Simulation summary

| formula | symmetry | theory | result |
|---|---|---|---|
| Ca2Al2In | #71 | GGA-PBEsol | density of states within about 0.2 eV of the Fermi level 0.639 states/eV per atom; shear modulus (Hill average) 25.90 GPa; Young's modulus (Hill average) 65.29 GPa; Drude plasma energy (mean over directions) 4.910 eV; resistivity times mean free path, ρλ (mean over directions) 13.54 10⁻¹⁶ Ω m²; Poisson's ratio (Hill average) 0.260 |
| Ti4C3 | #139 | GGA-PBEsol | density of states within about 0.2 eV of the Fermi level 0.354 states/eV per atom |